Crystal, Symmetry, Theory, Remark, ΔH_f [eV/atom]
rhombohedral Sr2GeI6, "R-3m, No. 166", PET-OMAD-S+D3(BJ) (machine-learned potential), -, -1.6
Au3NbSe2Te2, Cmm2, rSCAN, doubtful: it includes the strain energy of another functional's geometry, -0.4
rhombohedral Y4Ca2SO7, "R3m, No. 160", r2SCAN+D3(BJ)-ATM, -, -3.5
L12 Pd3Cr, -, SevenNet-l3i5 (machine-learned potential), not the ground state, -0.1
tetragonal ZnBa3N2O, "P4/mmm, No. 123", revTPSS, -, -1.1
Y3Sc5O4, C2, r²SCAN, -, -2.1
tetragonal MgCs2Br4, "I4/mmm, No. 139", GGA-PBEsol, -, -1.8
tetragonal RhIrBaC2, "I-4m2, No. 119", HSE06, -, 0.1
cubic Ca4Al6O13 (tetracalcium trialuminate), "I-43m, No. 217", r²SCAN, -, -3.3
AlNb2C2, Immm, r²SCAN, -, -0.3
Ba2HfSe4, I4/mmm, PBEsol+D3(BJ), -, -1.8
trigonal HgCd3Mg2Te6, "P3m1, No. 156", PET-OMat-S (machine-learned potential), -, -0.5